DFT results

Q: What does r2SCAN+rVV10 give for the etch step (*O)3Si(OCH3) + H2O(g) → (*O)2Si(OCH3)(OH) + *OH (H2O breaking the Si-O back bond) on SiO₂(101) surface in the α-cristobalite phase with a silanol number of 4.9 OH/nm² (single silanols) (simulation box with 1.63 nm² in-plane area)?
A: The ZPE correction to Ea (adsorbed state → TS) is -0.09 eV, the ZPE correction to the transition-state energy relative to the separated reactants is 0.03 eV, the ZPE(adsorbed reactant state) − ZPE(separated reactants) is 0.12 eV and the zero-point energy correction to the reaction energy relative to the separated reactants is 0.11 eV.

Q: What does r2SCAN+rVV10 give for the reaction SiH2Cl2(g) → SiHCl2* + H* (dissociative adsorption) at the two atoms of one dimer (bare Si and bare Si) on H/Si(001)-(2×1), H-covered everywhere but the reaction site (slab model with a 2.36 nm² lateral cell)?
A: The zero-point vibrational energy (ZPVE) correction to the barrier height, measured from the adsorbed state is -0.01 eV, the zero-point energy correction to the transition-state energy relative to the separated reactants is -0.01 eV, the change in the pre-reaction adsorption energy on including ZPE is 0.00 eV and the ZPE correction to the reaction energy, separated reactants → product is 0.02 eV.